Calculated properties

| crystal | symmetry | system | theory | volume [Å³/atom] |
|---|---|---|---|---|
| Nb$_{10}$Pb$_{7}$ | P-31m, No. 162 | -2.4% isotropic strain within the (0001) plane | r²SCAN+SOC | 20.8 |
| ReWCr$_{10}$ | P-1, No. 2 | +3% isotropic strain within the (001) plane | r²SCAN+rVV10 | 12.4 |